First-principles data

(Be, Zr)-codoped w-GaN with Be on 8.33% and Zr on 8.33% of cation sites, stress-free, one quasi-random Ga40Be4Zr4N48 cell, lowest unconstrained path found for polarization reversal in 48 formula units
functional: PBEsol
remark: not checked against measurements
switching barrier: 96.6 meV per formula unit

polar orthorhombic (Pca21) HfO2 with Gd on 6.25% of the cation sites and compensating vacancies on 1.56% of the O sites, (111) film at -1% biaxial strain, one quasi-random Hf30Gd2O63 cell, uniform polarization reversal with the polar and spacer layers swapping roles
functional: r2SCAN+rVV10
remark: not checked against measurements
switching barrier: 67.2 meV per formula unit
energy of the reversed state relative to the start, with the dopants left in place: 19.0 meV per formula unit
spontaneous polarization (half the charge switched along c): 51.6 μC/cm²
spontaneous polarization (normal to the film): 30.4 μC/cm²

Be-doped wurtzite ZnO with Be on 8.33% of cation sites, (0001) film at -3% biaxial strain, one quasi-random Zn44Be4O48 cell, lowest unconstrained path found for polarization reversal in 48 formula units
functional: PBEsol
remark: not checked against measurements
switching barrier: 66.9 meV per formula unit

Ca-doped wurtzite ZnO with Ca on 25% of cation sites, (0001) film at -2% biaxial strain, one quasi-random Zn36Ca12O48 cell, uniform polarization reversal through the layered hexagonal structure
functional: PBEsol
remark: not checked against measurements
switching barrier: 221.0 meV per formula unit
energy of the reversed state relative to the start, with the dopants left in place: 5.1 meV per formula unit
spontaneous polarization (half the charge switched along c): 82.0 μC/cm²

(Ca, Si)-codoped w-GaN with Ca on 16.7% and Si on 16.7% of cation sites, (0001) film at +2% biaxial strain, one quasi-random Ga32Ca8Si8N48 cell, uniform polarization reversal through the layered hexagonal structure
functional: PBEsol
remark: not checked against measurements
switching barrier: 396.7 meV per formula unit
energy of the reversed state relative to the start, with the dopants left in place: 1.9 meV per formula unit
spontaneous polarization (half the charge switched along c): 119.4 μC/cm²

polar orthorhombic (Pca21) Hf0.5Zr0.5O2 with Ga on 12.5% of the cation sites and compensating vacancies on 3.12% of the O sites, (001) film at -2% biaxial strain, one quasi-random Hf14Zr14Ga4O62 cell, uniform polarization reversal through the tetragonal structure
functional: LDA
remark: not checked against measurements; the tetragonal structure is distorted
switching barrier: 93.8 meV per formula unit
energy of the reversed state relative to the start, with the dopants left in place: 68.0 meV per formula unit
spontaneous polarization (half the charge switched along c): 47.2 μC/cm²

polar orthorhombic (Pca21) HfO2 with Ba on 6.25% of the cation sites and Ta on 12.5% of the cation sites, stress-free, one quasi-random Hf26Ta4Ba2O64 cell, uniform polarization reversal with oxygen crossing the cation planes, through Pbcm
functional: PBEsol
remark: not checked against measurements
switching barrier: 100.9 meV per formula unit
energy of the reversed state relative to the start, with the dopants left in place: 2.7 meV per formula unit
spontaneous polarization (half the charge switched along c): 65.1 μC/cm²

(Zn, Si)-codoped w-Al0.67Sc0.33N with Zn on 4.17% and Si on 4.17% of cation sites, stress-free, one quasi-random Al28Sc16Si2Zn2N48 cell, uniform polarization reversal through the layered hexagonal structure
functional: r2SCAN+rVV10
remark: not checked against measurements
switching barrier: 89.2 meV per formula unit
energy of the reversed state relative to the start, with the dopants left in place: 3.5 meV per formula unit
spontaneous polarization (half the charge switched along c): 112.6 μC/cm²

wurtzite AlN with Mg on 18.8% of the cation sites and compensating vacancies on 6.25% of the N sites, stress-free, one quasi-random Al39Mg9N45 cell, lowest unconstrained path found for polarization reversal in 48 formula units
functional: LDA
remark: not checked against measurements
switching barrier: 70.9 meV per formula unit

Pca2₁ HfO2 with 6.25% In on cation sites, compensated by vacancies on 1.56% of O sites, (111) film at 0% biaxial strain, one quasi-random Hf30In2O63 cell, uniform polarization reversal with oxygen crossing the cation planes, through Pbcm
functional: HSE06 on r2SCAN+rVV10 geometries
remark: not checked against measurements
switching barrier: 205.4 meV per formula unit

(Sr, Hf)-codoped w-GaN with Sr on 25% and Hf on 25% of cation sites, stress-free, one quasi-random Ga24Sr12Hf12N48 cell, uniform polarization reversal through the layered hexagonal structure
functional: LDA
remark: not checked against measurements
switching barrier: 176.1 meV per formula unit
energy of the reversed state relative to the start, with the dopants left in place: -7.2 meV per formula unit
spontaneous polarization (half the charge switched along c): 101.7 μC/cm²

polar orthorhombic (Pca21) Hf0.5Zr0.5O2 with La on 3.12% of the cation sites and P on 3.12% of the cation sites, stress-free, one quasi-random Hf15Zr15LaPO64 cell, lowest unconstrained path found for polarization reversal in 32 formula units
functional: LDA
remark: not checked against measurements; its saddle is one of uniform reversal
switching barrier: 22.8 meV per formula unit

wurtzite GaN with Zn on 37.5% of the cation sites and Mo on 12.5% of the cation sites, stress-free, one quasi-random Ga24Zn18Mo6N48 cell, lowest unconstrained path found for polarization reversal in 48 formula units
functional: LDA
remark: not checked against measurements; a structure has almost no gap, so the k-mesh may be too coarse; sensitive to the k-mesh or electronic state
switching barrier: 81.3 meV per formula unit

polar Pca2₁ Hf0.5Zr0.5O2 with cation-site Sc and anion-site H fractions of 3.12% and 1.56% respectively, stress-free, one quasi-random Zr16Hf15ScO63H cell, lowest unconstrained path found for polarization reversal in 32 formula units
functional: r²SCAN
remark: not checked against measurements
switching barrier: 58.3 meV per formula unit

Pca2₁ Hf0.5Zr0.5O2 with 3.12% Sr on cation sites, compensated by vacancies on 1.56% of O sites, (111) film at -1% biaxial strain, one quasi-random Zr16Hf15SrO63 cell, uniform polarization reversal with the polar and spacer layers swapping roles
functional: PBEsol
remark: not checked against measurements
switching barrier: 53.4 meV per formula unit
energy of the reversed state relative to the start, with the dopants left in place: 25.0 meV per formula unit
spontaneous polarization (half the charge switched along c): 51.0 μC/cm²

polar orthorhombic (Pca21) ZrO2 with In on 6.25% of the cation sites and compensating vacancies on 1.56% of the O sites, (001) film at 0% biaxial strain, one quasi-random Zr30In2O63 cell, uniform polarization reversal through the tetragonal structure
functional: LDA
remark: not checked against measurements
switching barrier: 29.0 meV per formula unit
energy of the reversed state relative to the start, with the dopants left in place: 1.3 meV per formula unit
spontaneous polarization (half the charge switched along c): 51.9 μC/cm²

Pca2₁ Hf0.5Zr0.5O2 with 6.25% Mg on cation sites, compensated by vacancies on 3.12% of O sites, (111) film at +2% biaxial strain, one quasi-random Hf15Zr15Mg2O62 cell, uniform polarization reversal with oxygen crossing the cation planes, through Pbcm
functional: HSE06 on r2SCAN+rVV10 geometries
remark: not checked against measurements
switching barrier: 194.7 meV per formula unit

Pca2₁ HfO2 with 6.25% Sr on cation sites, compensated by vacancies on 3.12% of O sites, (111) film at -2% biaxial strain, one quasi-random Hf30Sr2O62 cell, lowest unconstrained path found for polarization reversal in 32 formula units
functional: PBEsol
remark: not checked against measurements; the path passes a structure below both polar states
switching barrier: 20.9 meV per formula unit

wurtzite BeO with Mg on 16.7% of the cation sites, stress-free, one quasi-random Be40Mg8O48 cell, uniform polarization reversal through the layered hexagonal structure
functional: r²SCAN
remark: not checked against measurements
switching barrier: 238.5 meV per formula unit
energy of the reversed state relative to the start, with the dopants left in place: -0.1 meV per formula unit

Hf0.5Zr0.5O2:Ce (Pca2₁, Ce on 12.5% of cation sites), (001) film at -2% biaxial strain, one quasi-random Hf14Zr14Ce4O64 cell, lowest unconstrained path found for polarization reversal in 32 formula units
functional: LDA
remark: not checked against measurements
switching barrier: 18.5 meV per formula unit

w-AlN with Ca at 6.25% of the metal sites and charge-balancing vacancies at 2.08% of the N sites, stress-free, one quasi-random Al45Ca3N47 cell, uniform polarization reversal through the layered hexagonal structure
functional: LDA
remark: not checked against measurements
switching barrier: 155.2 meV per formula unit
energy of the reversed state relative to the start, with the dopants left in place: -3.2 meV per formula unit
spontaneous polarization (half the charge switched along c): 125.1 μC/cm²

Pca2₁ HfO2 with 6.25% Sc on cation sites, compensated by vacancies on 1.56% of O sites, (111) film at +1% biaxial strain, one quasi-random Hf30Sc2O63 cell, uniform polarization reversal with the polar and spacer layers swapping roles
functional: r²SCAN
remark: not checked against measurements; another path to the same state is lower
switching barrier: 69.4 meV per formula unit

wurtzite Al0.67Sc0.33N with Zn on 8.33% of the cation sites and Hf on 8.33% of the cation sites, stress-free, one quasi-random Al24Sc16Hf4Zn4N48 cell, uniform polarization reversal through the layered hexagonal structure
functional: PBEsol
remark: not checked against measurements
switching barrier: 20.8 meV per formula unit
energy of the reversed state relative to the start, with the dopants left in place: 5.7 meV per formula unit
spontaneous polarization (half the charge switched along c): 88.5 μC/cm²

ZrO2 in the polar orthorhombic Pca2_1 phase, (101) film at +1% biaxial strain, uniform polarization reversal with oxygen crossing the cation planes, through Pbcm
functional: PBEsol
remark: not checked against measurements
switching barrier: 153.3 meV per formula unit
spontaneous polarization (half the charge switched along c): 67.7 μC/cm²

Pca2₁ HfO2 with 6.25% Li on cation sites, compensated by vacancies on 4.69% of O sites, stress-free, one quasi-random Hf30Li2O61 cell, lowest unconstrained path found for polarization reversal in 32 formula units
functional: HSE06 on r2SCAN+rVV10 geometries
remark: not checked against measurements
switching barrier: 11.1 meV per formula unit

polar orthorhombic (Pca21) ZrO2 with Ba on 3.12% of the cation sites and Nb on 6.25% of the cation sites, stress-free, one quasi-random Zr29Nb2BaO64 cell, uniform polarization reversal with oxygen crossing the cation planes, through Pbcm
functional: PBEsol
remark: not checked against measurements
switching barrier: 114.8 meV per formula unit
energy of the reversed state relative to the start, with the dopants left in place: -0.7 meV per formula unit
spontaneous polarization (half the charge switched along c): 65.9 μC/cm²

(Li, Si)-codoped w-AlN with Li on 2.08% and Si on 4.17% of cation sites, stress-free, one quasi-random Al45Si2LiN48 cell, lowest unconstrained path found for polarization reversal in 48 formula units
functional: PBEsol
remark: not checked against measurements
switching barrier: 85.5 meV per formula unit

w-AlN with 6.25% Zr and 2.08% compensating vacancies on the cation sublattice, (0001) film at +2% biaxial strain, one quasi-random Al44Zr3N48 cell, uniform polarization reversal through the layered hexagonal structure
functional: LDA
remark: not checked against measurements
switching barrier: 167.8 meV per formula unit
energy of the reversed state relative to the start, with the dopants left in place: 0.1 meV per formula unit
spontaneous polarization (half the charge switched along c): 114.5 μC/cm²

(Be, Si)-codoped w-AlN with Be on 4.17% and Si on 4.17% of cation sites, stress-free, one quasi-random Al44Be2Si2N48 cell, lowest unconstrained path found for polarization reversal in 48 formula units
functional: HSE06 on r2SCAN+rVV10 geometries
remark: not checked against measurements
switching barrier: 85.8 meV per formula unit

wurtzite GaN with Be on 4.17% of the cation sites and Ge on 4.17% of the cation sites, stress-free, one quasi-random Ga44Be2Ge2N48 cell, lowest unconstrained path found for polarization reversal in 48 formula units
functional: r²SCAN
remark: not checked against measurements
switching barrier: 112.7 meV per formula unit

polar o-ZrO2 (Pca21) with 12.5% Al on the cation sublattice, 3.12% compensating vacancies on the O sublattice and sequential dopant filling of neighboring cation planes normal to the a axis, stress-free, Zr28Al4O62 cell, uniform polarization reversal with oxygen crossing the cation planes, through Pbcm
functional: r2SCAN+rVV10
remark: not checked against measurements; the polar phase is strongly distorted
switching barrier: 189.8 meV per formula unit
energy of the reversed state relative to the start, with the dopants left in place: 52.5 meV per formula unit
spontaneous polarization (half the charge switched along c): 82.5 μC/cm²

Pca2₁ Hf0.5Zr0.5O2 with 12.5% Cr on cation sites, compensated by vacancies on 3.12% of O sites, stress-free, one quasi-random Hf14Zr14Cr4O62 cell, uniform polarization reversal with oxygen crossing the cation planes, through Pbcm
functional: LDA
remark: not checked against measurements
switching barrier: 168.2 meV per formula unit
energy of the reversed state relative to the start, with the dopants left in place: 20.9 meV per formula unit
spontaneous polarization (half the charge switched along c): 78.0 μC/cm²